Calculated properties

Formula, Symmetry, Case, Theory, Cell volume per atom [Å³/atom]
PtNi₃Si₄, R3, -4.5% equibiaxial strain in (0001), PBE, 12.2